Computed values

three-coordinated O vacancy next to the Al dopant in the polar phase of HfO₂ (Δμ(O) = −3 eV) by r2SCAN (Freysoldt) → thermal depth of the first trapped electron 1.50 eV, lattice relaxation energy for the first electron 1.08 eV, E_binding 1.17 eV